At the PET-MAD-S 1.6 (machine-learned potential) level, rhombohedral ordered K0.5Na0.5I in R-3m (+1.5% biaxial strain parallel to (0001)) shows an E(ε) − E(0) of 1.210 meV/atom and a mean in-plane stress (negative in compression) of 0.339 GPa.
According to PET-OMAD-S (machine-learned potential), monoclinic NiCu5 in C2/m (-2% biaxial strain parallel to (001)) has an E(ε) − E(0) of 9.403 meV/atom and a mean in-plane stress (negative in compression) of -7.199 GPa.